Calculated properties

- C15 CsBi2 (311) surface: r2SCAN+rVV10 surface energy 0.32 J/m²
- PbPo (Fm-3m), (311) surface: r2SCAN+rVV10 surface energy 0.43 J/m²
- CdZn2O3 (Cmc21), (110) surface: r2SCAN+rVV10 surface energy 1.26 J/m²
- Y2Be2GeO7 (P-421m), (211) surface: r²SCAN (remark: may be polar) surface energy 1.53 J/m²
- FeB-type LaSi (101) surface: r²SCAN surface energy 1.04 J/m²
- L10 NiCu (110) surface: r²SCAN surface energy 2.13 J/m²
- TaGe (100) surface (P2_13): r²SCAN surface energy 2.01 J/m²
- HfNbGe (110) surface (I4/mmm): GGA-PBEsol surface energy 2.16 J/m²